Calculated properties

Pa3P4 (I-43d, No. 220), As(P), substituted fraction x = 1/16 / DFT-PBEsol / ΔE_sub: 0.48 eV
Ti2MnFe (P4/mmm) / DFT-r2SCAN (remark: doubtful) / polycrystalline longitudinal elastic wave velocity vl: 4.543 km/s / transverse sound velocity vt of the polycrystalline aggregate: 3.317 km/s / ΘD (elastic): 450.1 K
SrCuRhSb2 (P4/nmm, No. 129), (100) surface plane, 9.1-Å-thick slab / DFT-PBEsol / mean density of states in a window of roughly ±0.2 eV centred on EF: 0.488 states/eV per atom
HfTiInN (P-3m1), Fe substituting for Ti, 1 in 8 / DFT-HSE06 / ΔE_sub: 2.25 eV
NbZn2Ga (P4/mmm, No. 123) / optB88-vdW / mean density of states in a window of roughly ±0.4 eV centred on EF: 0.230 states/eV per atom
huanzalaite (magnesium wolframate), Au(Mg), substituted fraction x = 1/4 / r2SCAN+rVV10 / M_tot per cell: 1 μB / max. atomic spin moment ms: 0.515 μB
Ag3Br4Cl (Cm, No. 8) / DFT-PBEsol / ΔEf: -0.40 eV per atom
TaPt3S4Se4 (P3m1), I substituting for S (site 4 of 4), 1 in 12 / optB88-vdW (remark: doubtful: it includes the strain energy of another functional's geometry) / ΔE_sub: 0.57 eV
RbKMg2H6 (P4/mmm, No. 123), Ba(K), substituted fraction x = 1/4 / r2SCAN+SOC / ΔE_sub: 0.05 eV
CsRbAg2HfSe4 (P2, No. 3), neutral V(Ag) (site 1 of 2), 36 atoms/cell / DFT-HSE06 / calculated max. energy gap near EF: 2.671 eV / calculated gap between the highest occupied and lowest unoccupied levels: 0.000 eV
MnPd3Al4 (P4/mmm, No. 123), (110) surface plane, 4.2-Å-thick slab / DFT-HSE06 (remark: doubtful: it includes the strain energy of another functional's geometry) / E_surf: 1.14 J/m2
CaCu4Zn4 (I4/m, No. 87), (101) surface plane, 7.6-Å-thick slab / WC (remark: doubtful: it includes the strain energy of another functional's geometry) / E_surf: 1.23 J/m2
MgYPd2 (P4/mmm, No. 123), (110) surface plane, 4.8-Å-thick slab / DFT-r2SCAN / E_surf: 1.04 J/m2
Mn2NiPtS4O16 (C2/m) / HSEsol / calculated energy band gap: 2.95 eV
Mg4IrPtSi2 (P-6m2, No. 187) / DFT-PBEsol / lowest ω_opt(Γ) (< 0 if imaginary): 79.79 cm⁻¹
Ta2Mo2S7Te (P3m1, No. 156), neutral Ta(Mo) (site 2 of 2), 36 atoms/cell / vdW-DF2 / mean density of states in a window of roughly ±0.4 eV centred on EF: 0.510 states/eV per atom